Simulation summary

At the ωB97M-V without VV10//ωB97X-D3(BJ) level, gaseous Se(SMe)2 (name: bis(methanethiolato)selenium) (remark: not checked against measurements) shows a mean electronic polarisability at zero frequency of 14.8 Å3.
According to ωB97M-V without VV10//ωB97X-D3(BJ), gaseous AlCl3(NMe3) (name: trichloro(trimethylamine)aluminium) (remark: not checked against measurements) has a mean electronic polarisability at zero frequency of 16.1 Å3.
At the ωB97M-V without VV10//ωB97X-D3(BJ) level, gaseous SnH3(NHtBu) (name: (tert-butylamido)trihydridotin) (remark: not checked against measurements) shows a mean electronic polarisability at zero frequency of 14.9 Å3.
At the ωB97M-V without VV10//ωB97X-D3(BJ) level, gaseous ZnEt(iBu) (name: ethyl(isobutyl)zinc) (remark: not checked against measurements) shows a mean electronic polarisability at zero frequency of 15.1 Å3.
According to ωB97M-V without VV10//ωB97X-D3(BJ), gaseous PH2(NEt2) (name: (diethylamino)phosphine) (remark: not checked against measurements) has a mean electronic polarisability at zero frequency of 12.9 Å3.
According to ωB97M-V without VV10//ωB97X-D3(BJ), gaseous Mg(NH2)(OtBu) (name: amido(tert-butoxo)magnesium) (remark: not checked against measurements) has a mean electronic polarisability at zero frequency of 13.0 Å3.
At the ωB97M-V without VV10//ωB97X-D3(BJ) level, gaseous InCl3(OH2) (name: aquatrichloroindium) (remark: not checked against measurements) shows a mean electronic polarisability at zero frequency of 12.6 Å3.
At the ωB97M-V without VV10//ωB97X-D3(BJ) level, gaseous AsH(iPr) (name: hydrido(isopropyl)arsenic) (remark: not checked against measurements) shows a mean electronic polarisability at zero frequency of 10.7 Å3.
At the ωB97M-V without VV10//ωB97X-D3(BJ) level, gaseous InMe2(NCO) (name: (isocyanato)dimethylindium) (remark: not checked against measurements) shows a mean electronic polarisability at zero frequency of 12.2 Å3.
According to ωB97M-V without VV10//ωB97X-D3(BJ), gaseous Si(O)Me (name: methyloxosilicon) (remark: not checked against measurements) has a mean electronic polarisability at zero frequency of 6.92 Å3.
According to ωB97M-V without VV10//ωB97X-D3(BJ), gaseous Zr(NMe2)2(OH) (name: bis(dimethylamido)(hydroxo)zirconium) (remark: not checked against measurements) has a mean electronic polarisability at zero frequency of 19.8 Å3.
At the ωB97M-V without VV10//ωB97X-D3(BJ) level, gaseous AsH2(NEt2) (name: (diethylamino)arsine) (remark: not checked against measurements) shows a mean electronic polarisability at zero frequency of 13.7 Å3.
According to ωB97M-V without VV10//ωB97X-D3(BJ), gaseous GeMe2Et (name: ethyldimethylgermanium) (remark: not checked against measurements) has a mean electronic polarisability at zero frequency of 13.1 Å3.
According to ωB97M-V without VV10//ωB97X-D3(BJ), gaseous SbO2 (name: antimony dioxide) (remark: not checked against measurements) has a mean electronic polarisability at zero frequency of 6.58 Å3.
According to ωB97M-V without VV10//ωB97X-D3(BJ), gaseous MoClBr3 (name: tribromochloromolybdenum) (remark: not checked against measurements) has a mean electronic polarisability at zero frequency of 19.0 Å3.
At the ωB97M-V without VV10//ωB97X-D3(BJ) level, gaseous Nb(OEt)5 (name: pentaethoxoniobium) (remark: not checked against measurements) shows a mean electronic polarisability at zero frequency of 29.2 Å3.
According to ωB97M-V without VV10//ωB97X-D3(BJ), gaseous AlMe(NCO) (name: (isocyanato)(methyl)aluminium) (remark: not checked against measurements) has a mean electronic polarisability at zero frequency of 10.9 Å3.
According to ωB97M-V without VV10//ωB97X-D3(BJ), gaseous GaCl(NH2) (name: amidochlorogallium) (remark: not checked against measurements) has a mean electronic polarisability at zero frequency of 8.48 Å3.
According to ωB97M-V without VV10//ωB97X-D3(BJ), gaseous SiMeBr (name: bromo(methyl)silicon) (remark: not checked against measurements) has a mean electronic polarisability at zero frequency of 10.1 Å3.
At the ωB97M-V without VV10//ωB97X-D3(BJ) level, gaseous SiH3(StBu) (name: (tert-butanethiolato)silane) (remark: not checked against measurements) shows a mean electronic polarisability at zero frequency of 14.9 Å3.
At the ωB97M-V without VV10//ωB97X-D3(BJ) level, gaseous InH3(PH3) (name: trihydrido(phosphine)indium) (remark: not checked against measurements) shows a mean electronic polarisability at zero frequency of 10.9 Å3.
At the ωB97M-V without VV10//ωB97X-D3(BJ) level, gaseous Rh(EtCp)2 (name: bis(ethylcyclopentadienyl)rhodium) (remark: not checked against measurements) shows a mean electronic polarisability at zero frequency of 27.8 Å3.
At the ωB97M-V without VV10//ωB97X-D3(BJ) level, gaseous Mn(OH)2 (name: dihydroxomanganese) (remark: not checked against measurements) shows a mean electronic polarisability at zero frequency of 5.52 Å3.
According to ωB97M-V without VV10//ωB97X-D3(BJ), gaseous MoO2(NH2)2 (name: diamidodioxomolybdenum) (remark: not checked against measurements) has a mean electronic polarisability at zero frequency of 9.57 Å3.
According to ωB97M-V without VV10//ωB97X-D3(BJ), gaseous OsOF (name: fluorooxoosmium) (remark: not checked against measurements) has a mean electronic polarisability at zero frequency of 5.87 Å3.
According to ωB97M-V without VV10//ωB97X-D3(BJ), gaseous AuMe3(PMe3) (name: trimethyl(trimethylphosphine)gold) (remark: not checked against measurements) has a mean electronic polarisability at zero frequency of 21.9 Å3.
According to ωB97M-V without VV10//ωB97X-D3(BJ), gaseous Mo(CO)4(CNMe) (name: tetracarbonyl(methyl isocyanide)molybdenum) (remark: not checked against measurements) has a mean electronic polarisability at zero frequency of 22.5 Å3.
At the ωB97M-V without VV10//ωB97X-D3(BJ) level, gaseous SnCl2 (name: tin dichloride) (remark: not checked against measurements) shows a mean electronic polarisability at zero frequency of 10.4 Å3.
At the ωB97M-V without VV10//ωB97X-D3(BJ) level, gaseous CoCp(CO)(N2) (name: carbonyl(cyclopentadienyl)(dinitrogen)cobalt) (remark: not checked against measurements; a ground state's spin is unsure) shows a mean electronic polarisability at zero frequency of 16.4 Å3.
At the ωB97M-V without VV10//ωB97X-D3(BJ) level, gaseous Zr(OH)4 (name: tetrahydroxozirconium) (remark: not checked against measurements) shows a mean electronic polarisability at zero frequency of 8.40 Å3.
At the ωB97M-V without VV10//ωB97X-D3(BJ) level, gaseous NbOCl2 (name: dichlorooxoniobium) (remark: not checked against measurements) shows a mean electronic polarisability at zero frequency of 10.4 Å3.
At the ωB97M-V without VV10//ωB97X-D3(BJ) level, gaseous SbBr (name: antimony monobromide) (remark: not checked against measurements) shows a mean electronic polarisability at zero frequency of 9.71 Å3.